DFT results

Compound & Space group & System & Method & Remark & Biaxial strain coefficient of the formation energy ((001) plane, tensile strain positive) in charge state -2, Fermi energy at the valence-band maximum [meV/%] & Formation energy change per unit tensile strain under [100] uniaxial stress, q = -2, EF at the valence band maximum [meV/%] \\
\hline
ordered Hf0.5Zr0.5O2 & Pc & Mg_Hf–Ta_Hf, ordered alloy, lowest-energy configuration for each charge state & DD-r2SCAN & the supercell may bias an open shell's anisotropy; not checked against measurements & 11 & 48 \\